Calculations on a Rh dopant on an In site (Rh_{In}) (site 2 of 2) in ε-InSe (1 out of 16) with rVV10 (remark: doubtful) yield a substitution energy of 1.78 eV. Calculations on a P dopant on an As site (P_{As}) in AuTi4AsN2 in P-6m2 (1 out of 4) with PET-OMAD-S (machine-learned potential) yield a substitution energy of -0.62 eV.